Computed values

We ran PBEsol on r2SCAN geometries on a bismuth substitutional on silicon in hexagonal Pd₂Si in #189 (the lowest of the inequivalent sites) (remark: not checked against measurements) and found that its Bi impurity formation energy, referenced to bulk Bi and bulk Si is 1.91 eV.
When a nickel substitutional on niobium in hexagonal NbSi₂ in #180 (rich limits set by the pure elements or spontaneous vacancies, ignoring other compounds) is calculated with optB86b-vdW on r2SCAN geometries (remark: not checked against measurements), the defect formation energy of dissolved Ni, Nb-rich chemical potentials, bulk Ni reference is 2.32 eV and the defect formation energy of dissolved Ni, Si-rich chemical potentials, bulk Ni reference is 0.72 eV.